DFT results

crystal; symmetry; system; experiment; method; remark; surface formation energy [J/m2]
Mn (manganese); No. 225; (110) slab, 13.5 Å film; -; DFT (PBE); doubtful: it includes the strain energy of another functional's geometry; 2.92
HfO2; Pca21; (100) surface, 7.8 Å film; -; rSCAN; doubtful: it includes the strain energy of another functional's geometry; 1.56
HgK2O2; No. 139; (100) slab, 5.8 Å film; -; PET-OMat-S (machine-learned potential); -; 0.43
Cu9Au2Pt; No. 164; (0001) slab, 12.8 Å film; -; DFT (PBEsol); -; 1.46
vacancy-ordered double perovskite rubidium hexachloropalladate; -; (111) slab, 17.1 Å film; -; SCAN; doubtful: it includes the strain energy of another functional's geometry; 0.11
zinc-blende GaAs; F-43m; (110) surface, 6.1 Å film; surface energy 0.76 J/m² (single crystal, (110) face, double cantilever beam); DFT (PBE); -; 0.60
Ga2PSb; P3m1; (11-20) surface, 8.3 Å film; -; r2SCAN+D3(BJ); doubtful: it includes the strain energy of another functional's geometry; 0.59
ordered Mg0.75Zn0.25O; No. 156; (11-20) slab, 4.8 Å film; -; DFT-LDA; -; 1.52